First-principles data

Task: estimate the r2SCAN on HSE06 geometries result for a defect pair of a H interstitial and a C interstitial in elemental silicon (charge 0, spin 1/2, about C1 symmetry, nucleus: Si with 1 C at 1.89 Å and 3 Si at 2.32 to 2.43 Å, 3.15 Å from the atom with the most spin).
Answer: integrated spin magnetization in the atom's Voronoi volume 0.017 electrons

Task: estimate the r²SCAN result for an H atom (of a hydroxyl; nearest O at 0.985 and 1.76 Å; its O has In at 2.06 Å (which has 6 O), In at 2.17 Å (6 O)) at interstitial H (charge -1; as a hydroxyl; nearest metals In at 2.5 Å, In at 2.6 Å, In at 2.6 Å, Ga at 2.9 Å and In at 3.0 Å) in a-InGaZnO (In:Ga:Zn = 1:2:1) (remark: such values missed their lab check, which had only other elements; a learned potential made the glass; it may ionize in a larger cell; metals trap two of the electrons, and in HSE06 such forms are almost never as stable as charge +1; includes a lasting rearrangement of the glass).
Answer: ²H quadrupole coupling C_Q (eQV_zz/h) 0.229 MHz and EFG asymmetry parameter η 0.10